Simulation summary

[harmonic transition-state theory on r2SCAN+rVV10//rev-vdW-DF2] the reaction CHCHCH* → C2H2* + CH* on Ir(100) (remark: the same calculation in rev-vdW-DF2 missed its lab check on barriers): 200 °C forward rate constant, log10(k/s⁻¹) = 3.6, 300 °C forward rate constant, log10(k/s⁻¹) = 5.2, 400 °C forward rate constant, log10(k/s⁻¹) = 6.4, lg(k_rev/s⁻¹) at 300 °C, site-normalised, unit coverages = -1.8